Computed values

Task: estimate the LAK on r²SCAN geometries result for an O atom (bonded to 1 Ga and 2 Zn; 2.86 Å from the defect) at an O vacancy holding two H (charge +2; as one H on metal and a hydroxyl; the missing O was bonded to 4 Zn; nearest metals Zn at 1.9 Å, Zn at 1.9 Å, Zn at 2.3 Å, Zn at 2.9 Å and Zn at 3.1 Å) in amorphous oxide of Ga and Zn in the atomic ratio 1:5 (remark: such values missed their lab check; a learned potential made the glass).
Answer: ¹⁷O QCC (C_Q) 3.43 MHz

Q: What does LAK on r²SCAN geometries give for an O atom (bonded to 1 In and 2 Ga at 1.86 to 2.24 Å) in amorphous indium gallium zinc oxide with an atomic ratio of In:Ga:Zn = 2:3:1 (pristine, quenched model 6) (remark: such values missed their lab check; a learned potential made the glass; the sign means little, as η is near 1)?
A: The ¹⁷O QCC (C_Q) is 5.96 MHz.